First-principles data

LAK run on Ag5NiSn2 (#25) finished: N(E) within ~0.2 eV of E_F = 0.374 states/eV per atom
DFT (PBEsol) run on ordered Si0.5Ge0.5 (#119), with the lattice vectors of SiSn finished: N(E) within ~0.2 eV of E_F = 0.461 states/eV per atom
DFT (PBE) run on CaCu2Si2 (#139) finished: N(E) within ~0.2 eV of E_F = 0.306 states/eV per atom
DFT (PBEsol) run on Ti2HfMoC4 (#10), +3.6% strain applied along the [001] axis finished: N(E) within ~0.2 eV of E_F = 0.400 states/eV per atom
DFT (PBEsol) run on ZrV4N5 (Immm), +2.4% uniaxial strain along [100], other dimensions held finished: N(E) within ~0.2 eV of E_F = 0.720 states/eV per atom, applied uniaxial stress (σ > 0 for tension) = 10.77 GPa
LAK run on MoCo2 (#227) finished: N(E) within ~0.2 eV of E_F = 0.650 states/eV per atom, spin polarisation near the Fermi level = -29.10 %, largest on-site spin moment = 1.914 μB
DFT-LDA run on Pt2Ni2GeSi3 (#99), (001)-plane biaxial strain: +2% finished: N(E) within ~0.2 eV of E_F = 0.287 states/eV per atom
DFT (PBE) run on PtNi3Ge2Si2 (#6), at 6 GPa finished: N(E) within ~0.2 eV of E_F = 0.313 states/eV per atom
DFT (PBE) run on TaNb3N4 (P-6m2), -1.6% uniaxial strain along [11-20] finished: N(E) within ~0.2 eV of E_F = 0.191 states/eV per atom, strain energy = 4.497 meV per atom, applied uniaxial stress (σ > 0 for tension) = -8.382 GPa
WC run on Ti2RuFeO6 (#146) finished: N(E) within ~0.2 eV of E_F = 0.534 states/eV per atom, spin polarisation near the Fermi level = -97.96 %, largest on-site spin moment = 3.435 μB
revTPSS run on L12 Pt3Ga (#221), +3% strain applied along the [001] axis finished: N(E) within ~0.2 eV of E_F = 0.656 states/eV per atom, ⟨v_F⟩ = 3.511 10⁵ m/s, applied uniaxial stress (σ > 0 for tension) = 6.637 GPa
DFT-LDA run on Ni3Sn4 (#12), -1.5% strain applied along the [001] axis finished: N(E) within ~0.2 eV of E_F = 0.415 states/eV per atom
DFT-LDA run on rock-salt TiN (#225) finished: N(E) within ~0.2 eV of E_F = 0.394 states/eV per atom, ⟨v_F⟩ = 7.426 10⁵ m/s, Voigt–Reuss–Hill shear modulus = 209.2 GPa, polycrystalline Young's modulus (Hill) = 515.1 GPa, stiffness matrix element C11 = 684.5 GPa, stiffness matrix element C12 = 136.5 GPa; vs measured: shear modulus = 192 GPa (cubic), Young's modulus = 440 GPa, C11 = 625 GPa (cubic), C12 = 165 GPa (cubic)
optB86b-vdW run on TcO2 (#136) finished: N(E) within ~0.2 eV of E_F = 0.646 states/eV per atom, total energy with respect to the P21/c structure = 49.71 meV per atom
WC run on FePtNi (#156), (0001)-plane biaxial strain: -0.5% finished: N(E) within ~0.2 eV of E_F = 0.873 states/eV per atom, ⟨v_F⟩ = 4.028 10⁵ m/s, spin polarisation near the Fermi level = -57.13 %, largest on-site spin moment = 2.820 μB
DFT-LDA run on TiPbCSn (P3m1), at 2 GPa finished: N(E) within ~0.2 eV of E_F = 0.737 states/eV per atom, spin polarisation near the Fermi level = 10.35 %, largest on-site spin moment = 0.649 μB